First-principles data

[r2SCAN+rVV10] triclinic C13H16N4O3 in P-1: elastic constant (C11) = 28.8 GPa, elastic constant (C12) = 11.1 GPa, elastic constant (C13) = 8.1 GPa, elastic constant (C22) = 17.7 GPa, elastic constant (C23) = 17.4 GPa, elastic constant (C33) = 34.9 GPa